[r²SCAN+rVV10] one Se atom on free-standing graphene with a divacancy rebuilt as three pentagons and three heptagons, where it lands (remark: within the noise): harmonic wavenumber of the guest with the sheet held still (2nd highest mode) = 72 cm-1, harmonic wavenumber of the guest with the sheet held still (3rd highest mode) = 68 cm-1
[r²SCAN+rVV10] one Br atom on free-standing graphene with a divacancy whose 4 rim atoms are replaced by N and O in turn, where it lands (remark: within the noise): harmonic wavenumber of the guest with the sheet held still (2nd highest mode) = 63 cm-1, harmonic wavenumber of the guest with the sheet held still (3rd highest mode) = 62 cm-1
[r²SCAN+rVV10] one Se guest atom on free-standing monolayer 1H-MoS2 in which one S of the top face is swapped for O, at the transition state for passing through (remark: bonds of the sheet break open; new bonds form within the sheet; within the noise): harmonic wavenumber of the guest with the sheet held still (3rd highest mode) = 89 cm-1
[r²SCAN+rVV10] one B atom on free-standing monolayer h-BN with a four-atom hole (one B and its three neighbours), where it lands: harmonic wavenumber of the guest with the sheet held still (highest mode) = 935 cm-1, harmonic wavenumber of the guest with the sheet held still (2nd highest mode) = 564 cm-1, harmonic wavenumber of the guest with the sheet held still (3rd highest mode) = 338 cm-1
[r²SCAN+rVV10] isolated Si atom on a free-standing pristine graphene sheet, where it lands (remark: within the noise): harmonic wavenumber of the guest with the sheet held still (3rd highest mode) = 90 cm-1
[r²SCAN+rVV10] one HCl molecule on free-standing monolayer h-BN with a 13-atom hole of the three rings about one B, singly H-terminated at all 9 rim atoms, at the transition state for passing through: harmonic wavenumber of the guest with the sheet held still (highest mode) = 2796 cm-1, harmonic wavenumber of the guest with the sheet held still (2nd highest mode) = 394 cm-1, imaginary wavenumber along the path with the sheet held still = 131 cm-1